AgSn₃ (R3̄m, rhombohedral) by r²SCAN → formation energy 0.18 eV/atom
Ba₂HfS₂Te₂ (I4/mmm, tetragonal) by DFT-LDA (remark: doubtful: it includes the strain energy of another functional's geometry) → formation energy -1.82 eV/atom
NbV₃Se₁₀ (P1, triclinic) by r²SCAN → formation energy -0.53 eV/atom
ScVO₄ (C2/m, monoclinic) by r²SCAN+D3(BJ) → formation energy -3.06 eV/atom
BaAuGe3 (I4mm) by WC → formation energy -0.53 eV/atom
Li₂CaSi (F4̄3m, cubic) by GGA-PBEsol → formation energy -0.28 eV/atom
Hg₃Te₂I₂ (I2₁3, cubic) by r²SCAN → formation energy -0.38 eV/atom
TiZnIn₂ (P4/mmm, tetragonal) by AM05 → formation energy -0.16 eV/atom
VCo₃Se₄ (P4̄3m, cubic) by PET-OMat-S (machine-learned potential) → formation energy -0.33 eV/atom
RuNi₂Al₃ (P4/mmm, tetragonal) by MS1 → formation energy -0.74 eV/atom
Ga₃AlAs₃N (Pmm2, orthorhombic) by r²SCAN → formation energy -0.44 eV/atom
OsPdAs (F-43m) by PET-OMat-S (machine-learned potential) → formation energy 0.13 eV/atom